First-principles data

According to r2SCAN with HSE06 band edges, interstitial O in ScVO2(SeO3)2 (space group P21/c) (in the growth that favours it most) (remark: further charges may be stable) has a formation energy E$_{f}$ of the defect with charge 0 for a Fermi level at the top of the valence band of 1.45 eV and a formation energy E$_{f}$ of the defect with charge -2 for a Fermi level at the top of the valence band of 7.17 eV.
At the r2SCAN+rVV10 with HSE06 band edges level, a cesium-on-thulium antisite (Cs$_\text{Tm}$) in orthorhombic cesium thulium zinc selenide CsTmZnSe$_{3}$ (space group Cmcm, #63) (at the defect's most favorable μ limit) (remark: further charges may be stable) shows a formation energy E$_{f}$ of the defect with charge 0 for a Fermi level at the top of the valence band of 2.95 eV, a formation energy E$_{f}$ of the defect with charge -1 for a Fermi level at the top of the valence band of 3.65 eV and a formation energy E$_{f}$ of the defect with charge -2 for a Fermi level at the top of the valence band of 4.89 eV.
At the r2SCAN+rVV10 with HSE06 band edges level, a fluorine atom occupying a tellurium lattice site (F$_\text{Te}$) in rhombohedral Sb1 Si1 Te3 (space group R$\bar{3}$, #148) (at the defect's most favorable μ limit) shows a formation energy E$_{f}$ of the defect with charge +1 for a Fermi level at the top of the valence band of 0.92 eV, a formation energy E$_{f}$ of the defect with charge 0 for a Fermi level at the top of the valence band of 1.40 eV and a formation energy E$_{f}$ of the defect with charge -1 for a Fermi level at the top of the valence band of 2.68 eV.
At the r2SCAN with HSE06 band edges level, Ga vacancy in Cu2InGaO4 (space group P-3m1) (in the growth that favours it most) shows a formation energy E$_{f}$ of the defect with charge -3 for a Fermi level at the top of the valence band of 6.70 eV.
At the r2SCAN+rVV10 with HSE06 band edges level, a silicon vacancy defect (Vac$_\text{Si}$) in monoclinic Ga1 P1 Si1 Sr2 (space group P2$_{1}$/m, #11) (at the defect's most favorable μ limit) (remark: further charges may be stable) shows a formation energy E$_{f}$ of the defect with charge +4 for a Fermi level at the top of the valence band of 2.08 eV, a formation energy E$_{f}$ of the defect with charge +3 for a Fermi level at the top of the valence band of 1.52 eV, a formation energy E$_{f}$ of the defect with charge +2 for a Fermi level at the top of the valence band of 1.14 eV, a formation energy E$_{f}$ of the defect with charge +1 for a Fermi level at the top of the valence band of 1.53 eV and a formation energy E$_{f}$ of the defect with charge 0 for a Fermi level at the top of the valence band of 1.96 eV.
At the r2SCAN with HSE06 band edges level, a sulfur vacancy defect (Vac$_\text{S}$) in wurtzite-stannite Cu$_{2}$HgGeS$_{4}$ (space group Pmn2$_{1}$, #31) (at (0, 0.34, 0.09) on Wyckoff site 2a, growth optimized to form this defect) shows a formation energy E$_{f}$ of the defect with charge 0 for a Fermi level at the top of the valence band of 1.02 eV, a formation energy E$_{f}$ of the defect with charge -1 for a Fermi level at the top of the valence band of 2.03 eV and a formation energy E$_{f}$ of the defect with charge -2 for a Fermi level at the top of the valence band of 3.43 eV.
At the r2SCAN+rVV10 with HSE06 band edges level, a zinc-on-strontium antisite (Zn$_\text{Sr}$) in orthorhombic strontium zinc phosphide Sr$_{2}$ZnP$_{2}$ (space group Ibam, #72) (at the defect's most favorable μ limit) (remark: further charges may be stable) shows a formation energy E$_{f}$ of the defect with charge 0 for a Fermi level at the top of the valence band of 1.60 eV, a formation energy E$_{f}$ of the defect with charge -1 for a Fermi level at the top of the valence band of 2.52 eV and a formation energy E$_{f}$ of the defect with charge -2 for a Fermi level at the top of the valence band of 3.38 eV.
At the r2SCAN+rVV10 with HSE06 band edges level, O on P's site in orthorhombic SiP2 (space group Pbam) (site 4g at 0.17 0.3 0, in the growth that favours it most) shows a formation energy E$_{f}$ of the defect with charge +1 for a Fermi level at the top of the valence band of 1.52 eV, a formation energy E$_{f}$ of the defect with charge 0 for a Fermi level at the top of the valence band of 2.53 eV and a formation energy E$_{f}$ of the defect with charge -1 for a Fermi level at the top of the valence band of 4.05 eV.
At the r2SCAN+rVV10 with HSE06 band edges level, Se on In's site in In2GeSe (space group I-42d) (in the growth that favours it most) shows a formation energy E$_{f}$ of the defect with charge +3 for a Fermi level at the top of the valence band of 3.13 eV, a formation energy E$_{f}$ of the defect with charge +2 for a Fermi level at the top of the valence band of 2.69 eV, a formation energy E$_{f}$ of the defect with charge +1 for a Fermi level at the top of the valence band of 2.42 eV, a formation energy E$_{f}$ of the defect with charge 0 for a Fermi level at the top of the valence band of 2.46 eV and a formation energy E$_{f}$ of the defect with charge -1 for a Fermi level at the top of the valence band of 2.94 eV.
According to r2SCAN with HSE06 band edges, a cobalt atom occupying a zinc lattice site (Co$_\text{Zn}$) in tetragonal zinc thiogallate (space group P$\bar{4}$2m, #111) (at the defect's most favorable μ limit) (remark: further charges may be stable) has a formation energy E$_{f}$ of the defect with charge +2 for a Fermi level at the top of the valence band of 0.19 eV, a formation energy E$_{f}$ of the defect with charge +1 for a Fermi level at the top of the valence band of -0.61 eV, a formation energy E$_{f}$ of the defect with charge 0 for a Fermi level at the top of the valence band of -0.01 eV, a formation energy E$_{f}$ of the defect with charge -1 for a Fermi level at the top of the valence band of 2.62 eV and a formation energy E$_{f}$ of the defect with charge -2 for a Fermi level at the top of the valence band of 6.72 eV.
According to r2SCAN+rVV10 with HSE06 band edges, a magnesium atom occupying a scandium lattice site (Mg$_\text{Sc}$) in orthorhombic Sc2 Se2 Te1 (space group Immm, #71) (at the defect's most favorable μ limit) has a formation energy E$_{f}$ of the defect with charge 0 for a Fermi level at the top of the valence band of 1.02 eV and a formation energy E$_{f}$ of the defect with charge -1 for a Fermi level at the top of the valence band of 1.03 eV.
According to r2SCAN with HSE06 band edges, an aluminum atom occupying a tin lattice site (Al$_\text{Sn}$) in rutile tin dioxide (space group P4$_{2}$/mnm, #136) (at the defect's most favorable μ limit) (remark: further charges may be stable) has a formation energy E$_{f}$ of the defect with charge +2 for a Fermi level at the top of the valence band of 2.48 eV, a formation energy E$_{f}$ of the defect with charge +1 for a Fermi level at the top of the valence band of 2.07 eV, a formation energy E$_{f}$ of the defect with charge 0 for a Fermi level at the top of the valence band of 2.07 eV and a formation energy E$_{f}$ of the defect with charge -1 for a Fermi level at the top of the valence band of 3.18 eV.
At the r2SCAN with HSE06 band edges level, a lanthanum atom occupying a strontium lattice site (La$_\text{Sr}$) in orthorhombic strontium tin sulfide SrSnS$_{3}$ (space group Pnma, #62) (at the defect's most favorable μ limit) shows a formation energy E$_{f}$ of the defect with charge +1 for a Fermi level at the top of the valence band of -1.06 eV and a formation energy E$_{f}$ of the defect with charge 0 for a Fermi level at the top of the valence band of 0.52 eV.
According to r2SCAN with HSE06 band edges, an oxygen vacancy defect (Vac$_\text{O}$) in orthorhombic titanium tin oxide TiSn$_{3}$O$_{8}$ (space group Immm, #71) (8m site (0.24, 0, 0.19), most favorable growth conditions for the defect) (remark: further charges may be stable) has a formation energy E$_{f}$ of the defect with charge +2 for a Fermi level at the top of the valence band of -3.39 eV, a formation energy E$_{f}$ of the defect with charge +1 for a Fermi level at the top of the valence band of -0.66 eV and a formation energy E$_{f}$ of the defect with charge 0 for a Fermi level at the top of the valence band of 1.71 eV.
At the r2SCAN with HSE06 band edges level, a thulium atom occupying an aluminum lattice site (Tm$_\text{Al}$) in rock-salt aluminum nitride (at the defect's most favorable μ limit) shows a formation energy E$_{f}$ of the defect with charge 0 for a Fermi level at the top of the valence band of 2.84 eV, a formation energy E$_{f}$ of the defect with charge -1 for a Fermi level at the top of the valence band of 8.67 eV, a formation energy E$_{f}$ of the defect with charge -2 for a Fermi level at the top of the valence band of 14.98 eV and a formation energy E$_{f}$ of the defect with charge -3 for a Fermi level at the top of the valence band of 21.47 eV.
According to r2SCAN+rVV10 with HSE06 band edges, a palladium-on-tantalum antisite (Pd$_\text{Ta}$) in monoclinic tantalum palladium sulfide Ta$_{2}$PdS$_{6}$ (space group C2/m, #12) (at the defect's most favorable μ limit) has a formation energy E$_{f}$ of the defect with charge +1 for a Fermi level at the top of the valence band of 2.38 eV, a formation energy E$_{f}$ of the defect with charge 0 for a Fermi level at the top of the valence band of 1.86 eV, a formation energy E$_{f}$ of the defect with charge -1 for a Fermi level at the top of the valence band of 2.01 eV and a formation energy E$_{f}$ of the defect with charge -2 for a Fermi level at the top of the valence band of 3.00 eV.